{"formula": "parallel-stacked bilayer MoS2 along the AbA BcB → AbA CaC sliding path", "case": "under -2% biaxial strain, stacking listed bottom to top, anions in uppercase", "xc": "optB86b-vdW", "remark": "not checked against measurements; sensitive to the choice of valence shells", "shear DW energy (FK model) [eV/nm]": 0.973, "tensile domain-wall energy per unit length in the FK model [eV/nm]": 1.565, "domain wall width w_tensile (FK model) [nm]": 6.88}